1. solid Cu(C8H14NO)2 (C8H14NO has SMILES CC([O-])=CC(C)=NC(C)C), molecular crystal, space group C2/c, 2 formula units per primitive cell: rev-vdW-DF2 mean Cu-O bond length 1.956 Å, mean Cu-N bond length 1.965 Å, shortest intermolecular C-H contact 2.62 Å, shortest intermolecular O-H contact 2.42 Å, shortest intermolecular H-H contact 2.27 Å
2. solid Cu4(C3F5O2)4 (C3F5O2 has SMILES O=C([O-])C(F)(F)C(F)(F)F), molecular crystal, space group P-1, 2 formula units per primitive cell, an ordered model of a disordered crystal: rev-vdW-DF2 (remark: the crystal's bond lengths may be wrong, to judge by measurements) mean Cu-O bond length 1.889 Å, mean bridged Cu-Cu distance 2.676 Å, mean Cu-Cu bond length 2.612 Å, shortest intermolecular F-C contact 2.95 Å, shortest intermolecular F-O contact 2.79 Å, shortest intermolecular F-F contact 2.76 Å